Calculated properties

gas-phase reaction IrCp(C2H4)2 → IrCp(C2H4) + C2H4 | a collision-limit estimate on r2SCAN-D4//PBE0-D3(BJ) (remark: not checked against measurements) | upper limit of log10 k∞ (k∞ in s⁻¹) at 200 °C -4.2 | upper limit of log10 k∞ (k∞ in s⁻¹) at 300 °C -0.2 | upper limit of log10 k∞ (k∞ in s⁻¹) at 400 °C 2.6
gas-phase reaction NbCl5(NH2Me) → NbCl5 + MeNH2 | a collision-limit estimate on PBE0-D3(BJ) (remark: not checked against measurements) | upper limit of log10 k∞ (k∞ in s⁻¹) at 200 °C 5.2 | upper limit of log10 k∞ (k∞ in s⁻¹) at 300 °C 7.5 | upper limit of log10 k∞ (k∞ in s⁻¹) at 400 °C 9.0
the gas-phase reaction Ge(SH)4 → Ge(SH)3 + SH | a collision-limit estimate on ωB97M(2)//PBE0-D3(BJ) (remark: not checked against measurements) | upper limit of log10 k∞ (k∞ in s⁻¹) at 200 °C -15.8 | upper limit of log10 k∞ (k∞ in s⁻¹) at 300 °C -9.9 | upper limit of log10 k∞ (k∞ in s⁻¹) at 400 °C -5.7
gas-phase reaction Sn(vinyl)4 → Sn(vinyl)3 + vinyl | a collision-limit estimate on CCSD(T)//PBE0-D3(BJ) (remark: not checked against measurements) | upper limit of log10 k∞ (k∞ in s⁻¹) at 200 °C -16.4 | upper limit of log10 k∞ (k∞ in s⁻¹) at 300 °C -10.2 | upper limit of log10 k∞ (k∞ in s⁻¹) at 400 °C -5.9
gas-phase reaction SiH3(SiCl3) → SiH3 + SiCl3 | a collision-limit estimate on CCSD(T)//PBE0-D3(BJ) (remark: not checked against measurements) | upper limit of log10 k∞ (k∞ in s⁻¹) at 200 °C -17.2 | upper limit of log10 k∞ (k∞ in s⁻¹) at 300 °C -11.0 | upper limit of log10 k∞ (k∞ in s⁻¹) at 400 °C -6.6
gas-phase reaction Nb(NtBu)(NEtMe)3 → Nb(NtBu)(NEtMe)2 + NEtMe | a collision-limit estimate on r2SCAN-D4//PBE0-D3(BJ) (remark: not checked against measurements) | upper limit of log10 k∞ (k∞ in s⁻¹) at 200 °C -15.3 | upper limit of log10 k∞ (k∞ in s⁻¹) at 300 °C -9.0 | upper limit of log10 k∞ (k∞ in s⁻¹) at 400 °C -4.5
gas-phase reaction Ge(OH)2 → Ge(OH) + OH | a collision-limit estimate on ωB97M-V//PBE0-D3(BJ) (remark: not checked against measurements) | upper limit of log10 k∞ (k∞ in s⁻¹) at 200 °C -31.1 | upper limit of log10 k∞ (k∞ in s⁻¹) at 300 °C -22.6 | upper limit of log10 k∞ (k∞ in s⁻¹) at 400 °C -16.6
the gas-phase reaction AsCl2(NMe2) → AsCl2 + NMe2 | a collision-limit estimate on ωB97M-V//PBE0-D3(BJ) (remark: not checked against measurements) | upper limit of log10 k∞ (k∞ in s⁻¹) at 200 °C -8.0 | upper limit of log10 k∞ (k∞ in s⁻¹) at 300 °C -3.2 | upper limit of log10 k∞ (k∞ in s⁻¹) at 400 °C 0.1